1. the aqueous cleavage of the Ge-Ge bond of Ge(GeH3)(OH)2-GeH3 (a cluster model of germanium) by HF2⁻, 3 further explicit waters, etchant at 1 mol/L, associative path: PBE0-D3(BJ)/SMD//B3LYP-D4 (remark: this method missed its lab check; ωB97M-V's barriers for Ge and SiGe are far above those from measured etch rates) maximum Gibbs energy rise from the reactants or any minimum to a later transition state at 25 °C 112.3 kJ/mol, log10 k (Eyring, per bond, k in s⁻¹, 25 °C, 1 M etchant) -6.9
2. reaction cyclo[CCCHCHCHCH]* → cyclo[CCCCHCHCH]* + H* on Si-terminated tetragonal WSi2(112) precovered with 14.5 Si per nm², 1.24 nm² cell: harmonic transition-state theory on optB88-vdW//rev-vdW-DF2 (remark: the same calculation in rev-vdW-DF2 missed its lab check on clean surfaces' barriers; the surface itself rearranges; an adsorbed state may be short-lived; the barrier may be far too high, as the path may not begin at the reactant's lowest pose; the search may have missed a lower arrangement of the layer) log10(k1/s⁻¹), forward step, T = 200 °C -11.5, log10(k1/s⁻¹), forward step, T = 300 °C -7.3, log10(k1/s⁻¹), forward step, T = 400 °C -4.3
3. 2H-WS2, substitutional carbon on the sulfur site (CS), net spin 0 μB at charge 0 and 1 μB at charge -1: HISS (remark: such values missed their lab check) photoluminescence linewidth at 0 K for recombination of a conduction-band electron with the defect in charge state 0 0.17 eV, PL band width W(0 K) for hole capture by the -1 state 0.14 eV
4. AlN, substitutional chromium on the aluminum site (CrAl), net spin 2 μB at charge +1 and 3 μB at charge 0: HSE06 generalized coordinate change ΔQ, charge states +1/0 1.06 amu^½ Å, peak atomic displacement for the +1/0 charge-state pair 0.14 angstrom
5. gaseous Ru(PhEt)(C4H6), name: (butadiene)(ethylbenzene)ruthenium: binary-encounter-Bethe (BEB) theory on G0W0 levels//ωB97X-D3(BJ) (remark: not checked against measurements) electron-impact total ionization cross section (TICS) at 8 eV 0.518 Å², electron-impact total ionization cross section (TICS) at 10 eV 2.30 Å², electron-impact total ionization cross section (TICS) at 12 eV 4.52 Å², electron-impact total ionization cross section (TICS) at 15 eV 9.13 Å², electron-impact total ionization cross section (TICS) at 20 eV 17.5 Å², electron-impact total ionization cross section (TICS) at 30 eV 29.2 Å²
6. InSb (F-43m) with S replacing 1.56% of the Sb atoms (2.3×10²⁰ cm⁻³), periodic array of neutral dopants, at the undoped r2SCAN+rVV10 lattice, no spin-orbit coupling: r2SCAN (remark: not checked against measurements; the band is ill-defined at some k-points; the Fermi level is uncertain; the sampled k-points may miss some valleys) EF − EC 0.922 eV
7. MoO2Br adsorbed on the Si-terminated Mo3Si(110) surface precovered with 17.7 Si atoms/nm², 1.35 nm² cell: RPBE//rev-vdW-DF2 (remark: the same calculation in rev-vdW-DF2 missed its lab check on clean surfaces; the surface itself rearranges; the search may have missed a lower arrangement of the layer; the clean surface was searched harder than the layer) change in adsorption energy relative to the clean surface (positive = weaker binding) 0.64 eV
8. gaseous WH2F, name: fluorodihydridotungsten: binary-encounter-Bethe (BEB) theory on G0W0 levels//ωB97X-D3(BJ) (remark: not checked against measurements) maximum total electron-impact ionization cross section 7.86 Å², E(σ_max) for electron-impact ionization 74 eV
9. an N vacancy with added O near the interface of SiO2 on Si3N4, 1.8 Å into the amorphous Si3N4 from interface 1: r2SCAN (remark: one site in one model; shallow levels aren't counted) energetically favored charge state with the Fermi level at the top of the valence band of amorphous Si3N4 1 e, most stable charge state when EF lies at the CBM of a-Si3N4 -1 e
10. fluorinated monoclinic HfO2(-111), with 18.3 F per nm², surface Hf atom (bonded to 4 F and 4 O; 2.2 Å below the adsorbate-free surface's top heavy atom) beside intact adsorbed dicobalt hexacarbonyl tert-butylacetylene, coverage 0.76 per nm²: r²SCAN ΔSCF on r²SCAN+rVV10 geometries (remark: its lab check passed, but had no case like this; the surface is metastable, as it has a lower form; a bond of the surface opens; less sure, as electrons probably drifted into a level that the hole pulls down; less sure for a transition metal in a compound) Hf 4f7/2 relative binding energy (substrate line set to zero) 0.93 eV, final-state component of the Hf 4f7/2 CLS (referenced to the substrate line) 0.30 eV
11. V2N (P-31m, #162), molybdenum in an interstitial position (Mo_i): r2SCAN Bader charge on Mo -0.89 e, magnetic moment on the Mo atom 0 Bohr magnetons, relaxation volume 19.2 Å³, shortest Mo-V interatomic distance 2.10 angstrom
12. reaction Co(acac)3* → Co(CH3C(O)CHC(CH2)O)(acac)2* + H* on Co/Si-terminated CoSi(100) precovered with 3.8 I per nm², 1.56 nm² cell, acac: acetylacetonate: rev-vdW-DF2 (remark: this method missed its lab check on clean surfaces' barriers; the search may have missed a lower arrangement of the layer; any barrier to entering the layer is left out) apparent activation barrier, referenced to the gas-phase reactant -0.14 eV
13. the reaction ZrCpCl3* → Zr(cyclo[CCHCHCHCH])Cl3* + H* on Si-terminated ZrSi2(021) (axes c < a < b): RPBE//rev-vdW-DF2 (remark: this method puts whole depositions too far uphill) reaction energy with each species adsorbed separately -0.17 eV
14. clean Si(111) 2×2 surface with Si adatoms, reaction H2S(g) → SH* + H* (dissociative adsorption; SH goes to the Si adatom and H to the Si rest atom) at an adatom and the nearest rest atom (bare Si and bare Si), 1.54 nm² cell: r²SCAN+rVV10 ΔE_ZPE of the intrinsic activation barrier (adsorbed state → TS) -0.03 eV, ΔZPE of the transition state relative to the separated reactants 0.03 eV, zero-point energy correction to the adsorption energy before reaction 0.06 eV, zero-point correction to ΔE_rxn, from the separated reactants to the product 0.08 eV
15. a-Al2O3/ML-WSe2, O atom (bonded to 2 Al at 1.74 to 1.84 Å with an angle of 106°; 0.0 Å from the defect's centre; 1.4 Å into the amorphous Al2O3 from the interface) at an O dangling bond (backed by one Al) (charge -1; 1.4 Å into the amorphous Al2O3 from the interface) in a stack: r²SCAN ΔSCF on HSE06+D3(BJ) geometries (remark: atoms' shifts narrowly missed their lab check; one small model of the interface; includes a wider rearrangement of the stack; a bond of the stack has broken) O 1s core-level shift relative to the same atom in the defect-free structure -2.03 eV
16. rutile SnO2, zinc-antimony pair (ZnSn–SbSn), charge 0, spin 1/2, about Cs symmetry, nucleus: Sn with 6 O at 2.01 to 2.08 Å, 4.69 Å from the atom with the most spin: DD-PBE0 on HSE06 geometries atomic spin population (Voronoi partitioning) 0.000 electrons
17. GeSe in the amorphous state, reaction Ge-Ge + NH3 → Ge-NH2 + H-Ge of one molecule with one Ge-Ge bond, at one 2.5 Å bond picked for a low transition state and for a low product, with the attacked Ge bonded to 3 Se and 1 Ge, and the leaving Ge to 4 Ge at angles of 82°, 107° and 112° to the bond, in the product: r²SCAN+rVV10 (remark: a learned potential made the glass) Ge(attacked)–Ge(leaving) distance 3.70 angstrom, distance of the molecule's nitrogen atom from the attacked germanium atom 1.82 angstrom, distance of the transferred hydrogen atom from the molecule's nitrogen atom 4.38 angstrom, internuclear distance r from the migrating H to the leaving-group Ge 1.56 angstrom
18. protonolysis reaction Al(C2H5)2(NH2)(g) + NH3(g) → Al(C2H5)(NH2)2(g) + C2H6(g): transition-state theory with Eckart tunneling on CCSD(T)//ωB97X-D3(BJ) (remark: the same calculation in ωB97M-V missed its lab check on rates) log10 of the bimolecular rate constant in cm³/(molecule·s) at 100 °C (high-pressure limit) -17.9, log10 of the bimolecular rate constant in cm³/(molecule·s) at 200 °C (high-pressure limit) -16.9, log10 of the bimolecular rate constant in cm³/(molecule·s) at 300 °C (high-pressure limit) -16.2, log10 of the bimolecular rate constant in cm³/(molecule·s) at 400 °C (high-pressure limit) -15.6
19. P replacing Sc at the coincidence-site interface joining the (111) face of Al3Sc to the Si-terminated (111) face of 3C-SiC, substituting for Sc 2.8 Å from the interface plane, one solute atom per 1.16 nm², matched at 4:13 surface cells, rotated by 13.9°, SiC strained by 4.1% and 4.1%: r2SCAN (remark: not checked against measurements; an idealized interface, with no sites tried inside the SiC; the solute relaxes over 1 Å off that site) segregation energy E_seg (zero: solute substituting in bulk Al3Sc, negative: bound) -0.16 eV
20. NiAl (Pm-3m, #221), kink in the [1-11]-oriented step on the (110) surface, unreconstructed, from the vicinal (6 5 -2) surface with kinks 8.3 Å apart and terraces 7.7 Å wide, the sort of kink that has 0.5 more Al atoms than the crystal and its terraces would have, for the Ni atom with 12 neighbours within 2.98 Å: PBEsol displacement u⊥ from the bulk lattice site (normal to the vicinal plane, positive outwards) 0.02 angstrom, mean signed deviation of bond lengths from their bulk values -0.2 %, centre of gravity of the occupied d states referenced to the Fermi energy -2.16 eV
21. α-quartz SiO2(0001) with 9.7 geminal silanols per nm² after substituting Cl for 9.7 OH per nm², one impact of a neutral 50 eV Ar atom, incident along the normal, aimed at a point 0.1 Å from the highest Si atom, on a line that passes 1.31 Å from Cl 1.5 Å above the top and 0.10 Å from Si at the top, slab at 0 K, at the moment of the greatest force on the projectile: r²SCAN molecular dynamics (remark: one trajectory, not a mean) force acting on the projectile 39.6 eV/Å, d(projectile–nearest Si) 1.58 angstrom, depth z of the projectile (z = 0 at the topmost host atom, z > 0 below) -1.34 angstrom, kinetic energy of the projectile 16.49 eV
22. tetragonal (P42/nmc) Hf0.5Zr0.5O2 co-doped with 3.12 at.% Mg and 3.12 at.% W (cation basis), stress-free, one quasi-random Hf15Zr15MgWO64 cell: r²SCAN+rVV10 (remark: this method missed its lab check) ΔE relative to the polar Pca2_1 phase 40.3 meV per formula unit
23. In–As bond-breaking step in the wet etching of InAs (modeled by the In(OH)2(H2O)-AsH2 cluster) by CH3COOH(aq), 3 further explicit waters, etchant at 1 mol/L, a path on which the metal first binds the new group: LC-ωPBE-D3(BJ)/SMD//B3LYP-D4 (remark: this method missed its lab check; the change with temperature is unreliable; the metal has fewer neighbors than in many solids, so may react far more easily than its film; the metal may hold too few waters; ωB97M-V's barriers on metals are below measured ones) log10 k (Eyring, per bond, k in s⁻¹, 80 °C, 1 M etchant) 0.3
24. TiN (Fm-3m, #225), cleavage along a (100) plane doped with B at N sites, 2.79 B per nm² or 1 per 4 primitive cells of the plane, neutral cell, cut between atomic planes 2.12 Å apart, with Ti and N outermost on both sides: r2SCAN tensile stress across the cleavage plane when rigidly opened by 2.2 Å 2.81 GPa